{"compound": "cubic HfN", "space_group": "Fm-3m", "system": "He interstitial migration, at the highest saddle for diffusion in three dimensions, He next to 2 Hf and 2 N", "method": "r²SCAN", "energy ħω of the lower of the two He modes transverse to the diffusion path (frozen lattice) [meV]": 119, "energy ħω of the higher of the two He modes transverse to the diffusion path (frozen lattice) [meV]": 130}
{"compound": "Si2Cl6 on the Si-terminated tetragonal MoSi2(112) surface at an initial Cl coverage of 6.5 atoms/nm²", "system": "1.24 nm² cell", "method": "rev-vdW-DF2", "remark": "the surface itself rearranges; may include a further rebuilding of the surface", "Bader charge on the adsorbate (net) [e]": 0.00, "change in surface work function after adsorption [eV]": -0.05, "maximum harmonic vibrational wavenumber of the adsorbate [cm-1]": 593}
{"compound": "reaction Ru(CH2CHCHCH2)(PhEt)* → Ru(cyclo[C(CH2CH2)CHCHCHCHCH])(CH2CHCHCH2)* + H* on Ru(10-15) precovered with 1.2 PhEt per nm²", "system": "1.69 nm² cell, PhEt: ethylbenzene", "method": "RPBE//rev-vdW-DF2", "remark": "the barrier may be too high, as the path starts above the reactants' lowest state; it binds differently on the clean surface", "transition-state destabilisation relative to the clean surface, both energies referenced to the gas (positive = less stable) [eV]": 0.61}
{"compound": "In-Ga-O in the amorphous phase (In:Ga at. ratio 3:1)", "system": "O atom (bonded to 3 In and 1 Ga at 1.90 to 2.34 Å), defect-free, quenched sample 6", "method": "HSE06 on r2SCAN geometries", "remark": "such values missed their lab check; a learned potential made the glass", "oxygen-17 quadrupolar coupling C_Q [MHz]": 1.94}
{"compound": "4H-SiC", "space_group": "P63mc", "system": "Be on Si's site next to Ge on Si's site, 4H polytype, charge -1, spin 1/2, on the hexagonal site of Si and the hexagonal site of Si, about C1 symmetry, nucleus: C with 4 Si at 1.89 to 1.90 Å, 2.96 Å from the atom with the most spin", "method": "r2SCAN on HSE06 geometries", "local spin population from Voronoi analysis [electrons]": 0.068}
{"compound": "substitutional Mo on the Ir site at the Σ3 (111)[1-10] symmetric tilt grain boundary of CsCl-type IrAl", "system": "substituting on the most open Ir site, one solute atom per 0.62 nm²", "method": "r²SCAN", "remark": "not checked against measurements", "energy of the segregated solute minus that of the solute on a substitutional site in bulk IrAl [eV]": 0.94}
{"compound": "In-Zn-O in the amorphous phase (In:Zn at. ratio 1:3)", "system": "O atom (neighbours Zn at 1.96 Å (which has 4 O), Zn at 2.05 Å (4 O), Zn at 2.09 Å (4 O), In at 2.16 Å (6 O)), defect-free, quenched sample 6, 1 eV broadening, energy scale calibrated to ZnO's measured peak", "method": "LAK with a full core hole on r2SCAN geometries", "remark": "not checked against measurements; a learned potential made the glass", "O K-edge XAS peak cross-section (1st of 3 peaks) [Mb]": 1.14, "O K-edge XAS intensity at the top of peak 2 of 3 (as a cross section) [Mb]": 0.55, "photoabsorption cross-section σ at the 3rd of 3 O K-edge peaks [Mb]": 0.49}
{"compound": "oxidation of the Ge–Si bond in GeH(SiH3)2-SiH3 (a cluster model of SiGe) by aqueous H2O2 in the presence of NH3", "system": "3 further explicit waters, etchant at 1 mol/L, its parts already together, multistep oxidation", "method": "ωB97M-V/C-PCM//B3LYP-D4", "remark": "this method missed its lab check", "reactant-complex free energy at 25 °C, referenced to the free reactants [kJ mol⁻¹]": 40.6, "Gibbs energy of activation Δ‡G for TS1 measured from the isolated reactants (formation of the Si-O bond, 25 °C) [kJ mol⁻¹]": 67.8, "ΔG (separated reactants → intermediate, bond uncleaved, T = 25 °C) [kJ mol⁻¹]": 57.1, "Gibbs energy of the second transition state relative to the separated reactants (Ge-O forms, Ge-Si breaks, O-O breaks and 2 H transfers, 25 °C) [kJ/mol]": 83.0, "Gibbs free energy of the product complex relative to the separated reactants at 25 °C [kJ mol⁻¹]": -371.7}
{"compound": "cubic GaSb", "space_group": "F-43m", "system": "in tension along [211], other stresses relaxed", "method": "r²SCAN", "true stress in tension at 1% strain [GPa]": 0.88, "true stress in tension at 2.5% strain [GPa]": 2.15, "true stress in tension at 5% strain [GPa]": 4.16, "true stress in tension at 7.5% strain [GPa]": 5.89, "true stress in tension at 10% strain [GPa]": 7.40, "true stress in tension at 12.5% strain [GPa]": 8.52}
{"compound": "the aqueous cleavage of the Si-O bond of Si(OH)2F-OSi(OH)3 (a cluster model of SiO2) by H3PO4", "system": "2 further explicit waters, etchant at 1 mol/L, associative path", "method": "ωB97M-V/SMD//B3LYP-D4", "remark": "this method missed its lab check", "electronic energy of the pre-reaction complex with respect to the separated reactants [kJ mol⁻¹]": -70.8, "electronic energy of transition state 1 (silicon–oxygen bond formation) referenced to the infinitely separated reactants [kJ mol⁻¹]": -41.5, "electronic energy ΔE of the addition intermediate referenced to the free reactants [kJ mol⁻¹]": -52.7, "relative electronic energy of transition state 2 (Si-O scission and H transfer, separated reactants as zero) [kJ mol⁻¹]": -17.6, "electronic energy change from the isolated reactants to the product complex [kJ mol⁻¹]": -49.0}
{"compound": "alpha-quartz GeO2", "space_group": "P3121", "system": "vacancy of Ge, net spin 0 μB at charge -2 and 1 μB at charge -3, in a metastable form at charge -2", "method": "HSE06", "remark": "a lower electronic state was found; one charge is never the lowest (negative U); an unsure charge correction; from an extrapolated curve; such values missed their lab check", "Franck–Condon relaxation energy in charge state -3 after a vertical transition from charge state -2 [eV]": 3.57}
{"compound": "reaction CoCp(CO)2* + O* → Co(CO)2* + cyclo[CH(O)CHCHCHCH]* on Co(0001)", "method": "RPBE//rev-vdW-DF2", "remark": "the path may rise further; a lower path, on which other bonds change too, may exist; only an estimate, as no saddle converged", "activation barrier from reactants adsorbed at infinite separation [eV]": 3.54}
{"compound": "monoclinic HfO2", "space_group": "P2_1/c", "system": "Nb on the Hf site complexed with an O-site vacancy, charge -2, spin 1/2, on the O site with 4 Hf at a mean 2.20 Å, about C1 symmetry, nucleus: Hf with 6 O at 2.07 to 2.26 Å, 3.14 Å from the atom with the most spin", "method": "DD-PBE0 on HSE06 geometries", "remark": "hardly checked against measurements for such a metal; the isotropic part lacks core polarization", "isotropic hyperfine coupling constant of ¹⁷⁷Hf [MHz]": -29.7, "axial part (A∥ − A_iso)/2 of the ¹⁷⁷Hf hyperfine tensor [MHz]": -1.25}
{"compound": "Si(001)/SiO2/Hf0.5Zr0.5O2 stack", "system": "O atom (bonded to 1 Si at 1.61 Å and 1 Zr at 1.98 Å with an angle of 145°; 4.9 Å from the defect's centre; 0.4 Å into the amorphous SiO2 from the SiO2/Hf0.5Zr0.5O2 interface nearest the channel's lower face) at interstitial H (charge -1; 2.2 Å into the amorphous SiO2 from the SiO2/Hf0.5Zr0.5O2 interface nearest the channel's lower face) in a stack", "method": "PBEsol ΔSCF on HSE06 geometries", "remark": "atoms' shifts narrowly missed their lab check; one small model of the interface; without the defect, a final state kept from drawing electrons into an empty level", "O 1s BE shift vs. the same atom without the defect [eV]": -0.14, "initial-state part of the defect-induced O 1s BE shift (same atom, with vs. without the defect) [eV]": -0.14, "O 1s ΔBE, final-state part (with defect minus without, same atom) [eV]": 0.00}
{"compound": "amorphous In-Ga-Zn oxide (In:Ga:Zn = 5:1:6)", "system": "In atom (with a share of the trapped electrons; neighbours O at 2.17, 2.19, 2.20, 2.27 and 2.38 Å; nearest metal Zn at 2.71 Å; 2.01 Å from the defect) at an O vacancy holding one H (charge -1; as H on metal; the missing O was bonded to 1 In, 1 Ga and 2 Zn; nearest metals Ga at 1.5 Å, Zn at 1.9 Å, In at 2.0 Å, Zn at 2.7 Å and Zn at 2.8 Å)", "method": "HSE06 ΔSCF on r2SCAN geometries", "remark": "not checked against measurements; a learned potential made the glass; it may ionize in a larger cell; metals trap two of the electrons, and in HSE06 such forms are almost never as stable as charge +1; without the cell's charged background, about 0.2 eV higher per unit of positive charge", "E_B(In 3d) − ⟨E_B(In 3d, defect-free film)⟩ [eV]": -0.19}
{"compound": "Ga-Zn-O in the amorphous phase (Ga:Zn at. ratio 1:5)", "system": "O atom (bonded to 4 Zn; 3.19 Å from the defect) at an O vacancy holding one H (charge +1; as H on metal; the missing O was bonded to 4 Zn; nearest metals Zn at 1.6 Å, Zn at 2.0 Å, Zn at 2.1 Å, Zn at 2.9 Å and Zn at 3.5 Å)", "method": "LAK on r2SCAN geometries", "remark": "such values missed their lab check; a learned potential made the glass", "oxygen-17 quadrupolar coupling C_Q [MHz]": -1.63}
{"compound": "GaN in the flat-layer P6_3/mmc-type hexagonal structure (planarity imposed), with Li on 12.5% and Hf on 25% of cation sites", "system": "stress-free, one quasi-random Ga30Hf12Li6N48 cell", "method": "LDA", "remark": "not checked against measurements", "energy relative to the wurtzite phase [meV per formula unit]": 133.8}
{"compound": "gas-phase oxygen transfer Rh(hfac)(CO)2 + N2O → RhO(hfac)(CO)2 + N2", "system": "hfac: hexafluoroacetylacetonate", "method": "PW6B95-D3(BJ)//ωB97X-D3(BJ)", "remark": "the same calculation in ωB97M-V missed its lab check on transition metals' reaction enthalpies; a species has a lower, rearranged form", "H(products) − H(reactants) at 298 K [kJ mol⁻¹]": 96.5}
{"compound": "wurtzite AlN", "space_group": "P63mc", "system": "vanadium (V, which isn't a vacancy) on Al's site, charge 0, spin 1, about C3v symmetry", "method": "DD-PBE0 on HSE06 geometries", "sum of Al atomic spin populations [electrons]": 0.06, "sum of N atomic spin populations [electrons]": 0.09, "sum of V atomic spin populations [electrons]": 1.85}
{"compound": "BN", "space_group": "F-43m", "system": "Mg on B's site next to Mg on B's site, in its lowest form at each charge", "method": "DD-r2SCAN", "remark": "not checked against measurements", "lowest of the three principal elastic dipole components, charge -1, Fermi level pinned to the VBM (positive = lattice dilation) [eV]": 37.4, "intermediate principal value of the elastic dipole tensor (positive = expansive) for charge state -1, Fermi level at the VBM [eV]": 57.4, "largest principal elastic dipole component, q = -1, Fermi level referenced to and set at the VBM (positive sign for lattice dilation) [eV]": 59.4}
{"compound": "bare α-Al2O3 (1-102) substrate", "system": "O atom (bonded to H and C, and to Al of the surface) of intact adsorbed acetic acid, coverage 0.82 per nm²", "method": "r2SCAN on r2SCAN+rVV10 geometries", "remark": "at best metastable, as a reacted form is lower", "net Bader charge of the oxygen atom in the ground state [e]": -1.23, "Bader atomic charge q(O) in the core-hole final state, hole charge counted [e]": -0.94, "extra electrons in the adsorbate's Bader volumes with the core hole relative to the ground state (overestimate of charge transfer)": 0.23}
{"compound": "tetragonal SrTiO3", "system": "Pt on the Ti site, net spin 0 μB at charge 0 and 1 μB at charge -1", "method": "HISS", "remark": "depends on the cell's size; may include a distortion of the host itself; from an extrapolated curve; such values missed their lab check", "Franck–Condon relaxation energy in charge state -1 after a vertical transition from charge state 0 [eV]": 1.49, "S_HR in charge state -1, from the geometry of charge state 0": 42}
{"compound": "iodine-doped P6₃mc ZnO with 1.39% substitution on the oxygen sublattice (5.9×10²⁰ dopant atoms/cm³)", "system": "periodic array of neutral dopants, at the undoped r2SCAN lattice, no spin-orbit coupling", "method": "TASK on r2SCAN geometries", "remark": "not checked against measurements", "free-electron-to-donor ratio n/N_D": 1}
{"compound": "ZrSSe (S-Zr-Se from the bottom) on ZrS2 at an upper-layer sliding of 7/12 of the long cell diagonal from AbC CbA stacking", "system": "sites lettered from the bottom, anions in capitals, strained to a common lattice, AbC AcB is at 1/3", "method": "r2SCAN+rVV10", "remark": "not checked against measurements", "relative energy ΔE (reference: AbC AcB stacking) [meV per unit cell]": 6.09, "interlayer spacing d (between the facing atomic planes) [Å]": 3.111, "ΔV (top vacuum − bottom vacuum) [mV]": -63.5}